First-principles data

| formula | space group | method | result |
|---|---|---|---|
| C11H11Cl2N3O3 | P-1 | r²SCAN+rVV10 | n(N 2p) per atom summed over filled states 3.3; centre of gravity of the occupied N 2p states with respect to the top of the valence band -5.73 eV; n(Cl 3p) per atom summed over filled states 5.0; centre of gravity of the occupied Cl 3p states with respect to the top of the valence band -3.62 eV |
| CuRhLa₂ | #11 | r²SCAN | n(Cu 3d) per atom summed over filled states 9.7; occupied Cu 3d band centre relative to E_F -3.30 eV |
| C₁₀H₁₄N₈O₂ | #2 | r²SCAN+rVV10 | n(C 2p) per atom summed over filled states 2.3; centre of gravity of the occupied C 2p states with respect to the top of the valence band -5.99 eV; n(H 1s) per atom summed over filled states 0.5; centre of gravity of the occupied H 1s states with respect to the top of the valence band -7.27 eV; n(O 2p) per atom summed over filled states 5.0; centre of gravity of the occupied O 2p states with respect to the top of the valence band -4.45 eV |
| Pd₄TiZrHfAs₄ | #6 | r²SCAN | n(Hf 5d) per atom summed over filled states 3.1; occupied Hf 5d band centre relative to E_F -3.17 eV; n(Zr 4d) per atom summed over filled states 3.0; occupied Zr 4d band centre relative to E_F -3.02 eV; n(Ti 3d) per atom summed over filled states 2.9; occupied Ti 3d band centre relative to E_F -2.19 eV |
| SnAuLaCa | #216 | r²SCAN | n(La 5d) per atom summed over filled states 2.2; occupied La 5d band centre relative to E_F -2.61 eV; n(La 4f) per atom summed over filled states 0.2; occupied La 4f band centre relative to E_F -1.61 eV; n(Au 5d) per atom summed over filled states 9.7; occupied Au 5d band centre relative to E_F -4.57 eV |
| Ru₄Sc₅Y | #123 | r²SCAN | n(Y 4d) per atom summed over filled states 2.2; occupied Y 4d band centre relative to E_F -1.00 eV; n(Sc 3d) per atom summed over filled states 1.8; occupied Sc 3d band centre relative to E_F -1.76 eV; n(Ru 4d) per atom summed over filled states 7.6; occupied Ru 4d band centre relative to E_F -1.78 eV |
| WNi₂MgO₆ | #146 | r²SCAN+U | n(Ni 3d) per atom summed over filled states 8.2; centre of gravity of the occupied Ni 3d states with respect to the top of the valence band -2.60 eV; n(W 5d) per atom summed over filled states 2.9; centre of gravity of the occupied W 5d states with respect to the top of the valence band -5.04 eV; n(O 2p) per atom summed over filled states 5.1; centre of gravity of the occupied O 2p states with respect to the top of the valence band -3.13 eV |
| Au₂LaSr₂ | #127 | r²SCAN | n(La 5d) per atom summed over filled states 2.6; occupied La 5d band centre relative to E_F -1.52 eV; n(La 4f) per atom summed over filled states 0.1; occupied La 4f band centre relative to E_F -2.22 eV; n(Au 5d) per atom summed over filled states 9.7; occupied Au 5d band centre relative to E_F -4.78 eV |
| Al₆Ag₆Ca | #71 | r²SCAN | n(Ag 4d) per atom summed over filled states 9.8; occupied Ag 4d band centre relative to E_F -5.65 eV; n(Al 3p) per atom summed over filled states 2.6; occupied Al 3p band centre relative to E_F -3.89 eV |
| Zn₃Au₃Mg | #148 | r²SCAN | n(Au 5d) per atom summed over filled states 9.8; occupied Au 5d band centre relative to E_F -5.06 eV; n(Zn 3d) per atom summed over filled states 10; occupied Zn 3d band centre relative to E_F -7.62 eV |
| CoNiLa₂O₆ | #14 | r²SCAN+U | n(Co 3d) per atom summed over filled states 6.9; centre of gravity of the occupied Co 3d states with respect to the top of the valence band -3.95 eV; n(O 2p) per atom summed over filled states 4.9; centre of gravity of the occupied O 2p states with respect to the top of the valence band -2.82 eV |
| AgLiKCl₃ | #11 | r²SCAN+rVV10 | n(K 3p) per atom summed over filled states 6.0; centre of gravity of the occupied K 3p states with respect to the top of the valence band -12.11 eV; n(Ag 4d) per atom summed over filled states 9.9; centre of gravity of the occupied Ag 4d states with respect to the top of the valence band -1.77 eV; n(Cl 3p) per atom summed over filled states 5.7; centre of gravity of the occupied Cl 3p states with respect to the top of the valence band -2.17 eV |
| PaLiAsN | #129 | r²SCAN | n(Pa 6d) per atom summed over filled states 2.1; centre of gravity of the occupied Pa 6d states with respect to the top of the valence band -4.20 eV; n(Pa 5f) per atom summed over filled states 1.6; centre of gravity of the occupied Pa 5f states with respect to the top of the valence band -2.45 eV; n(As 4s) per atom summed over filled states 1.5; centre of gravity of the occupied As 4s states with respect to the top of the valence band -10.30 eV |
| SbCl5 | P21/c | r²SCAN+rVV10 | n(Sb 5s) per atom summed over filled states 1.3; centre of gravity of the occupied Sb 5s states with respect to the top of the valence band -10.27 eV; n(Sb 5p) per atom summed over filled states 2.2; n(Cl 3p) per atom summed over filled states 5.3; centre of gravity of the occupied Cl 3p states with respect to the top of the valence band -1.60 eV |
| PbCdGe2Cl8 | P-1 | r²SCAN+rVV10 | n(Pb 6s) per atom summed over filled states 2.0; centre of gravity of the occupied Pb 6s states with respect to the top of the valence band -6.31 eV; n(Pb 6p) per atom summed over filled states 1.2; n(Cd 4d) per atom summed over filled states 10; centre of gravity of the occupied Cd 4d states with respect to the top of the valence band -7.44 eV; n(Ge 4s) per atom summed over filled states 1.9 |
| NpLa₂Rb₃Se₆ | #12 | r²SCAN+rVV10 | n(Rb 4p) per atom summed over filled states 6.0; centre of gravity of the occupied Rb 4p states with respect to the top of the valence band -11.30 eV; n(La 5d) per atom summed over filled states 1.7; n(La 4f) per atom summed over filled states 0.2; centre of gravity of the occupied La 4f states with respect to the top of the valence band -1.78 eV; n(Np 6d) per atom summed over filled states 1.9 |